First-principles data

pristine (001) facet of m-HfO₂, surface O atom (bonded to 2 Hf, and to Al of the adsorbate; 0.1 Å above the adsorbate-free surface's top heavy atom) beside intact adsorbed AlMe2Cl, surface concentration Γ = 0.95 nm⁻² by r²SCAN ΔSCF on r²SCAN+rVV10 geometries (remark: its lab check passed, but had no case like this; the surface is metastable, as it has a lower form; a bond of the surface opens) => O 1s core-level binding energy (CLBE, from the surface's pre-adsorption vacuum level, aligned to one measured peak) 536.13 eV, O 1s core-level shift with respect to the substrate line 0.08 eV, initial-state O 1s chemical shift referenced to the substrate signal -0.30 eV, O 1s XPS shift due to final-state effects, measured from the substrate's own peak 0.38 eV
Ir(111)-(2×2) with 0.25 ML of O in fcc sites, surface O atom (bonded to Ir, and to W of the adsorbate; 0.8 Å above the adsorbate-free surface's top heavy atom) beside intact adsorbed WOCl4, surface concentration Γ = 0.98 nm⁻² by RPBE ΔSCF on r²SCAN+rVV10 geometries (remark: its lab check passed, but had no case like this; partly dissociated, with a bond stretched by over 18%; at best metastable, as a reacted form is lower; a bond of the surface opens) => O 1s binding energy (referenced to the Fermi level, calibrated to one measured line) 530.03 eV
bare (100) face of MgO, O atom (bonded to H and C, and to Mg of the surface; donating an H bond to O) of intact adsorbed iPrOH, surface concentration Γ = 0.71 nm⁻² by HSE06 ΔSCF on r²SCAN+rVV10 geometries => O 1s core-level binding energy (CLBE, from the surface's pre-adsorption vacuum level, aligned to one measured peak) 537.10 eV, O 1s core-level shift with respect to the substrate line 3.40 eV
hydroxylated hexagonal La₂O₃(0001) (10.0 OH/nm²), surface O atom (bonded to 2 La, and to Hf of the adsorbate; accepting an H bond from O; 0.1 Å above the adsorbate-free surface's top heavy atom) beside the adsorbed product of the step O-H* + O-Hf(C5H5)(NMe2)2* → (O)2Hf(C5H5)(NMe2)* + HNMe2 (earlier: HfCp(NMe2)3 binds at O-H and loses NMe2 as HNMe2), surface concentration Γ = 0.83 nm⁻² by HSE06 ΔSCF on r²SCAN+rVV10 geometries (remark: its lab check passed, but had no case like this; one of several forms of this termination; the surface is metastable, as it has a lower form; the product may have lower forms; a little less sure, as it converged slowly) => O 1s core-level binding energy (CLBE, from the surface's pre-adsorption vacuum level, aligned to one measured peak) 533.05 eV
bare (110) face of GaAs, O atom (bonded to Ru, and to As and Ga of the surface) of intact adsorbed RuO4, surface concentration Γ = 0.74 nm⁻² by r²SCAN ΔSCF on r²SCAN+rVV10 geometries (remark: its lab check passed, but had no case like this; partly dissociated, with a bond stretched by over 18%; a bond of the surface opens; less sure, as electrons probably drifted into a level that the hole pulls down) => O 1s core-level binding energy (CLBE, from the surface's pre-adsorption vacuum level, aligned to one measured peak) 535.89 eV
bare Ru(0001), O atom (in C5O5W; bonded to C; one of 3 alike) of the adsorbed product of the step W(CO)6 → W(CO)5* + CO*, coverage 0.99 per nm² by r²SCAN ΔSCF on r²SCAN+rVV10 geometries (remark: its lab check passed, but had no case like this; the product may have lower forms; a charge-transfer final state, so the main line may lie higher) => O 1s binding energy (referenced to the Fermi level, calibrated to one measured line) 532.47 eV
Ge(100)-(2×1) slab with one OH at the same end of every dimer in a row and one H at the opposite end, surface O atom (bonded to 2 H and Ge; donating an H bond to Br, donating an H bond to O; level with the adsorbate-free surface's top heavy atom) beside reacted HBr (split into Br (with no bond to the surface) and H (on O)), surface concentration Γ = 0.78 nm⁻² by HSE06 ΔSCF on r²SCAN+rVV10 geometries (remark: its lab check passed, but had no case like this; other products may be lower) => O 1s core-level binding energy (CLBE, from the surface's pre-adsorption vacuum level, aligned to one measured peak) 538.08 eV
hydroxylated α-Al₂O₃(0001) slab carrying 15.3 bridging OH groups per square nanometer of surface, O atom (in C6H14O3V; bonded to C and V; accepting an H bond from O; one of 2 alike) of the adsorbed product of the step O-H* + VO(OiPr)3 → O-VO(OiPr)2* + iPrOH, surface concentration Γ = 0.73 nm⁻² by r²SCAN ΔSCF on r²SCAN+rVV10 geometries (remark: its lab check passed, but had no case like this; the product may have lower forms) => O 1s core-level binding energy (CLBE, from the surface's pre-adsorption vacuum level, aligned to one measured peak) 536.00 eV, O 1s core-level shift with respect to the substrate line 1.76 eV, initial-state O 1s chemical shift referenced to the substrate signal 2.19 eV, O 1s XPS shift due to final-state effects, measured from the substrate's own peak -0.43 eV
bare GaN(10-10), O atom (bonded to H and C; donating an H bond to N) of intact adsorbed HCOOH, coverage 1.01 per nm² by HSE06 ΔSCF on r²SCAN+rVV10 geometries (remark: its lab check passed, but had no case like this; at best metastable, as a reacted form is lower) => O 1s core-level binding energy (CLBE, from the surface's pre-adsorption vacuum level, aligned to one measured peak) 536.82 eV
hydroxylated wurtzite ZnO(10-10), with 3.0 terminal OH, 3.0 bridging OH and 3.0 H₂O per nm² of surface, surface O atom (bonded to Zn, and to Si of the adsorbate; accepting an H bond from O; level with the adsorbate-free surface's top heavy atom) beside the adsorbed product of the step O-H* + SiCl4 → O-SiCl3* + HCl, surface concentration Γ = 0.75 nm⁻² by r²SCAN ΔSCF on r²SCAN+rVV10 geometries (remark: its lab check passed, but had no case like this; the product may have lower forms) => O 1s core-level binding energy (CLBE, from the surface's pre-adsorption vacuum level, aligned to one measured peak) 535.76 eV, O 1s core-level shift with respect to the substrate line 0.81 eV, initial-state O 1s chemical shift referenced to the substrate signal -0.15 eV, O 1s XPS shift due to final-state effects, measured from the substrate's own peak 0.96 eV
amorphous SiO₂ surface with OH at an areal density of 4.1 nm⁻², surface O atom (bonded to Si, and to Mo of the adsorbate; level with the adsorbate-free surface's top heavy atom) beside the adsorbed product of the step O-H* + O-MoCl4* → (O)2MoCl3* + HCl (earlier: MoCl5 binds at O-H and loses Cl as HCl), surface concentration Γ = 0.69 nm⁻² by PBEsol ΔSCF on r²SCAN+rVV10 geometries (remark: its lab check passed, but had no case like this; one small patch, and a learned potential made the glass; the surface is metastable, as it has a lower form; the product may have lower forms) => O 1s core-level binding energy (CLBE, from the surface's pre-adsorption vacuum level, aligned to one measured peak) 538.72 eV, O 1s core-level shift with respect to the substrate line 0.56 eV
bare Ta(110), O atom (bonded to H and C, and to 2 Ta of the surface) of intact adsorbed HCOOH, coverage 0.81 per nm² by PBEsol ΔSCF on r²SCAN+rVV10 geometries => O 1s binding energy (referenced to the Fermi level, calibrated to one measured line) 534.24 eV
amorphous Ta₂O₅ surface with OH at an areal density of 4.7 nm⁻², surface O atom (bonded to 2 Ta, and to Hf of the adsorbate; 1.9 Å below the adsorbate-free surface's top heavy atom; one of 2 alike) beside the adsorbed product of the step O-Hf(C5H5)(NMe2)2* + H2O → O-Hf(C5H5)(NMe2)(OH)* + HNMe2 (earlier: HfCp(NMe2)3 binds at O-H and loses NMe2 as HNMe2), surface concentration Γ = 0.79 nm⁻² by HSE06 ΔSCF on r²SCAN+rVV10 geometries (remark: its lab check passed, but had no case like this; one small patch, and a learned potential made the glass; the surface is metastable, as it has a lower form; the product may have lower forms) => O 1s core-level binding energy (CLBE, from the surface's pre-adsorption vacuum level, aligned to one measured peak) 535.45 eV, O 1s core-level shift with respect to the substrate line 0.13 eV
W(110) with one threefold-site O atom per two top-layer W atoms (2×1 periodicity), O atom (bonded to 3 W of the surface; one of 2 alike) of reacted RuO4 (split into O2Ru (on W) and 2 × O (on W)), surface concentration Γ = 0.88 nm⁻² by r²SCAN ΔSCF on r²SCAN+rVV10 geometries (remark: its lab check passed, but had no case like this; other products may be lower) => O 1s binding energy (referenced to the Fermi level, calibrated to one measured line) 530.18 eV
bare Rh(111) surface, O atom (in CO; bonded to C; one of 2 alike) of the adsorbed product of the step Co(C5H5)(CO)* → Co(C5H5)* + CO* (earlier: CoCp(CO)2 dissociates at its bond to CO), surface concentration Γ = 1.01 nm⁻² by r²SCAN ΔSCF on r²SCAN+rVV10 geometries (remark: its lab check passed, but had no case like this; may be in another magnetic state; the product may have lower forms) => O 1s binding energy (referenced to the Fermi level, calibrated to one measured line) 530.40 eV
Ti₃AlC(001)–amorphous HfO₂–Ti₃AlC(001) junction, O atom (bonded to 4 Hf at 2.02 to 2.56 Å; 3.6 Å from the defect's centre; 3.3 Å into the amorphous HfO2 from the electrode's outer plane) at an O vacancy (3.8 Å into the amorphous HfO2 from the electrode's outer plane) in a stack by r²SCAN ΔSCF (remark: atoms' shifts narrowly missed their lab check; one small model of the interface; the stack's own moments are left out; the oxide's binding energies are probably too high) => O 1s BE (vs. E_F, calibrated to one measured line) 531.28 eV